Simulation summary

At the PET-OMat-S+D3(BJ) (machine-learned potential) level, substitutional Er on the Hf site (Er_{Hf}) in TiHfO4 (titanium hafnium oxide) (#216) (1 out of 4) shows an energy of substitution of 2.56 eV. According to DFT (PBEsol), substitutional P on the Si site (P_{Si}) (next to 4 Si) in GeSi2 (#156) (1 out of 16) has an energy of substitution of 0.24 eV.